MnLiCs₂Cl₆ (space group C2/m)
functional: r2SCAN+U+rVV10
mean spins with what they induce (Mn): 4 μB

ScFeSr₂O₅ (space group Cmc2₁)
functional: r²SCAN
mean spins with what they induce (Fe): 4.84 μB

KOsCl6 (space group C2/c)
functional: r2SCAN+rVV10
mean spins with what they induce (Os): 3 μB

FeIrAl2 (space group Fm-3m)
functional: r²SCAN
mean spins with what they induce (Fe): 1.01 μB